First-principles data

amorphous Ga-Zn oxide (Ga:Zn = 5:1), H atom (neighbours Ga at 1.68 Å (which has 4 O), Zn at 1.76 Å (4 O); nearest O at 2.43 and 2.51 Å) at an O vacancy with one H 2.3 Å away (charge 0; as H on metal; the missing O was bonded to 3 Ga; the metals nearest to the vacant site are Ga at 1.8 Å, Ga at 2.0 Å, Ga at 2.2 Å, Ga at 3.1 Å and Zn at 3.4 Å); r2SCAN (remark: not checked against measurements; a learned potential made the glass; this form is never the stable one in HSE06); ¹H Fermi contact hyperfine coupling: 52.3 MHz; principal ¹H hyperfine coupling constant of least magnitude: 50.1 MHz; principal hyperfine parameter Aii of ¹H (second largest in magnitude): 50.6 MHz; A_max(¹H) (hyperfine principal value of largest magnitude): 56.2 MHz